Simulation summary

Formula & System & Method & Remark & Energy of molecular adsorption, with negative values meaning bound [eV] \\
\hline
methylated amorphous SiO2 (a model of SiOCH), with 2.8 Si-CH3 and 1.4 OH per nm², carrying the product of O-H* + Ru(EtCp)(dmpd) → O-Ru(EtCp)* + Hdmpd & H2 adsorbed, 1.45 nm² cell & ωB97M-V//r2SCAN+rVV10 & not checked against measurements; one patch of a glass that a learned potential made; the precursor's own reaction is doubtful; the slab may have a lower form & -0.47 \\
amorphous Si3N4 with 4.3 NH2 and 4.3 NH per nm², carrying the product of N-H* + Ru(EtCp)(dmpd) → N-Ru(EtCp)* + Hdmpd & H2 adsorbed, 1.16 nm² cell & ωB97M-V//r2SCAN+rVV10 & not checked against measurements; includes a rearrangement of the surface; one patch of a glass that a learned potential made; the precursor's own reaction is doubtful; the reference surface relaxed to a lower form; the slab has a lower form & -0.27 \\
clean W(110) & hexanethiol adsorbed, 1.13 nm² cell & r2SCAN+rVV10 & - & -2.35 \\